DFT results

We ran HSE06 on wurtzite indium(III) phosphide (P63mc) and found that its lattice thermal conductivity along the most conductive direction at 300 K from the Boltzmann transport equation with HSE06 is 70.85 W/m-K and its relative increase in HSE06 κph at T = 300 K with all elements monoisotopic is 0.69 %.

We ran r2SCAN+rVV10, for the best-conducting or the mean polarisation on TbS2 (P4/nmm) and found that its lowest plasmon energy ħω_p (highest-conductivity or averaged polarization) is 2.53 eV.

We ran r2SCAN on ScHf4TaGe4 (Pm) and found that its magnetization M is 0.00 μB per atom.

We ran r2SCAN on Hf2TaSi2 (P4/mbm) and found that its modulus of rigidity is 122 GPa and its Young's modulus E is 298 GPa.

We ran r2SCAN+rVV10 on Ni2PdS4 (Imma) and found that its modulus of rigidity is 44 GPa and its Young's modulus E is 117 GPa.

We ran spin-polarised G0W0@HSE06 on wolframite-type MnMoO4 (P2/c) (start: HSE06) and found that its height of the lowest empty d state above the conduction band bottom from one-shot GW on top of HSE06 is 0.00 eV.

When In2O5Si (Pnnm) is calculated with PBE0, of the electrons alone, at long wavelengths, the optical birefringence is 0.034 and the real part of the refractive index is 1.729.

When As2InTe (P4/mmm) is calculated with r2SCAN+rVV10, the modulus of rigidity is 34 GPa and the Young's modulus E is 87 GPa.

When silver titanate (C2/c) is calculated with r2SCAN, harmonic, the minimum optical phonon frequency at q = 0 (r2SCAN, imaginary given as negative) is -21 cm⁻¹, the highest q = 0 phonon frequency from the analytic part of the r2SCAN dynamical matrix is 724 cm⁻¹, the softest cell-doubling zone-boundary phonon in r2SCAN (imaginary frequencies given as negative) is -23 cm⁻¹, the softest unstable phonon frequency calculated with the r2SCAN functional (negative, or 0 if there is none) is -23 cm⁻¹ and the highest lattice vibrational frequency from the r2SCAN meta-GGA is 738 cm⁻¹.

We ran r2SCAN on Bi2IrO6 (P42/mnm) and found that its ρ_calc is 9.25 g/cm^3, its formation energy ΔEcp relative to the most competing phases is 57 meV/atom, its cohesion energy is 4.20 eV per atom and its density of states at the Fermi level is 0.17 per eV per atom.

When CaCoRhSi2 (I-4m2) (spin-orbit: if heavy) is calculated with r2SCAN, the ρ(300 K) for 8 nm × 8 nm wire (r2SCAN, SOC-corrected where applicable) is 22.2 micro-ohm cm.

We ran r2SCAN+rVV10 on As2Ca2OSr2 (I4/mmm) and found that its formation energy per atom is -2.01 eV per atom.

We ran r2SCAN on Sc2WO6 (P42/mnm) and found that its ρ_calc is 5.82 g/cm^3, its formation energy ΔEcp relative to the most competing phases is 9 meV/atom and its cohesion energy is 6.87 eV per atom.

We ran linear response in r2SCAN on Al2AsCa3Ge (Imm2) (spin-orbit: if heavy) and found that its dimensionless e-ph coupling constant is 0.81.

We ran Boltzmann equation in r2SCAN on chalcopyrite magnesium silicon arsenide (I-42d) and found that its fractional contribution of intermode tunnelling to κph at T = 300 K from the phonon Boltzmann equation in r2SCAN is 0.60 %, its ratio of κL in the most conductive direction to that in the least conductive at 300 K (Boltzmann transport, r²SCAN) is 1.02, its lattice contribution to the thermal conductivity along the least conducting axis at 300 K, calculated by solving the BTE with the r²SCAN functional is 20.94 W/m-K, its r2SCAN BTE mode-averaged phonon linewidth normalized by frequency at 300 K is 0.53 % and its average κL at 300 K (BTE, r2SCAN) is 21.08 W/m-K.

We ran r2SCAN on HoLiSe2 (R-3m) and found that its modulus of rigidity is 28 GPa and its Young's modulus E is 70 GPa.